DFT results

With ωB97M-V/SMD//B3LYP-D4, we obtain for the aqueous oxidation of the Si-Si bond of SiH2(OH)-SiH2CH3 (a cluster model of carbon-doped silicon) by peracetic acid (3 additional explicit water molecules, 1 M etchant, stepwise oxidation) (remark: this method missed its lab check) an effective activation Gibbs energy at 25 °C (maximum rise above the lowest preceding minimum, reactants included) of 74.2 kJ mol⁻¹, a log10(k_Eyring/s⁻¹) per bond at 25 °C with 1 mol/L etchant of -0.2 and a base-10 logarithm of the second-order rate constant per bond in L/(mol·s) from the Eyring equation at 25 °C and infinite dilution of -0.2.
With transition-state theory on RPBE//r2SCAN+rVV10, we obtain for the reaction SiH3CH3(g) + H* → SiH2CH3* + H2(g) (exchange with a surface group; the molecule's Si atom gives one of its own H atoms to the leaving group, and takes the surface's) at a surface Si atom on H/Si(110) (A_cell = 1.25 nm²) (remark: not checked against measurements; a lower path may exist) a log10 of the number of barrier crossings per second per free site from the gas at 1 Torr and 400 °C of -15.1, a log10 of the number of barrier crossings per second per free site from the gas at 1 Torr and 600 °C of -10.6, a log10 of the number of barrier crossings per second per free site from the gas at 1 Torr and 800 °C of -7.7 and a log10 of the number of barrier crossings per second per free site from the gas at 1 Torr and 1000 °C of -5.7.
Calculations on gaseous CH3C(O)CHO (10 Pa in N2 diluent (100 Pa)) with unimolecular rate theory on r2SCAN-D4//PBE0-D3(BJ) (remark: the same calculation in ωB97M-V missed its lab check on main-group rates; faster routes may be missing) yield a log10 of the upper limit to the total single-step unimolecular decomposition rate in s⁻¹ at 100 °C of -20.7, a log10 of the upper limit to the total single-step unimolecular decomposition rate in s⁻¹ at 200 °C of -12.7, a log10 of the upper limit to the total single-step unimolecular decomposition rate in s⁻¹ at 300 °C of -7.7, a log10 of the upper limit to the total single-step unimolecular decomposition rate in s⁻¹ at 400 °C of -4.3 and a conservative (lower-bound) decomposition temperature, total one-step unimolecular rate of 0.01 s⁻¹ of 495 °C.
Calculations on oxygen interstitial (O_i) in amorphous In-Zn oxide with In:Zn = 2:1 (at a site where it rests at charge 0 as a peroxide ion, with O bonded to In at 2.18 Å, In at 2.28 Å, In at 2.38 Å, In at 2.59 Å, and O bonded to In at 2.23 Å, In at 2.33 Å, In at 2.49 Å) with DD-PBE0 (remark: a learned potential made the glass; not checked against measurements, and a related check on crystals missed; one site in one model) yield a (0/2-) transition level below the conduction band of 0.95 eV and a (0/2-) transition level above the valence band of 1.58 eV.